Within MEAM (force field), rhombohedral CoCu<sub>3</sub> (R-3m, rhombohedral) ((11-20) plane strained biaxially by -4.5%, remaining dimensions unchanged) is found to have an energy relative to the unstrained cell of 64.32 meV/atom and a mean in-plane stress, positive in tension of -22.07 GPa.
Within PET-MAD-S 1.6+D3(BJ) (machine-learned potential), WMoS3Se (P3m1) (+2% biaxial strain in the (0001) plane) is found to have an energy relative to the unstrained cell of 12.80 meV/atom and a mean in-plane stress, positive in tension of 5.355 GPa.
ZrGe2 (Cmcm) (+2.4% uniaxial strain along [100]) was studied in MACE-MPA-0 (machine-learned potential), where its energy relative to the unstrained cell equals 5.953 meV/atom and its uniaxial stress, positive in tension equals 4.252 GPa.
tetragonal HgZn<sub>2</sub>Sn<sub>3</sub>P<sub>6</sub> (P-4m2, tetragonal) ((110) plane strained biaxially by +2%, remaining dimensions unchanged) was studied in PET-MAD-S 1.6 (machine-learned potential), where its energy relative to the unstrained cell equals 8.129 meV/atom and its mean in-plane stress, positive in tension equals 2.693 GPa.